Simulation summary

| Formula | Space group | Case | Theory | Remark | Result |
|---|---|---|---|---|---|
| NbPd3Au5 intermetallic | No. 44 | - | MS1 | doubtful: it includes the strain energy of another functional's geometry | E_form -0.20 eV per atom |
| Na2ZrTeO6 | No. 148 | (11-20) surface plane, 5.5 Å film | r2SCAN | - | ionisation energy 6.25 eV |
| cubic perovskite SrFeO3 | Pm-3m | Zr substituting for Sr, 25% Zr | r2SCAN | - | relative variation of the volume per atom 2.256 % |
| NaLiO2 (sodium lithium oxide) | No. 194 | (11-20) surface plane, 8.2 Å film | r2SCAN+D4 | - | surface energy γ 0.91 J/m2 |
| Hf2TiSnS8 (hafnium titanium tin sulfide) | No. 156 | - | r2SCAN+D3(BJ) | - | lattice parameter a 3.589 Å; unit-cell parameter c 23.38 Å |
| LuAuAl | P31m | Y substituting for Lu, 1 in 9 | PET-OMAD-S (machine-learned potential) | - | energy of substitution -0.14 eV |
| Sr2PdGa3 intermetallic | No. 187 | neutral palladium interstitial, 24-atom cell | PBEsol | - | density of states N(E) averaged over approximately E_F ± 0.4 eV 0.550 states/eV per atom |
| Ba3IrO6 | C2/m | - | MS0 | doubtful: it includes the strain energy of another functional's geometry | E_form -2.15 eV per atom |
| MgCoZn12 intermetallic | No. 12 | (100) surface plane, 10.4 Å film | LDA | - | calculated E_gap 0.00 eV |
| MgCd6ZnSe8 (magnesium cadmium zinc selenide) | No. 119 | neutral selenium vacancy defect (next to 3 Cd and 1 Mg), 32-atom cell, from the pure elements | r2SCAN | - | energy of formation 3.19 eV |
| V8Au intermetallic | No. 139 | (110) surface plane, 18.8 Å film | HSE06 | - | electron work function 4.63 eV |
| RbCrCl3 (rubidium chromium chloride) | No. 2 | neutral chromium vacancy defect (4-fold site), 30-atom cell, from the pure elements | r2SCAN | not the ground state | energy of formation 0.32 eV |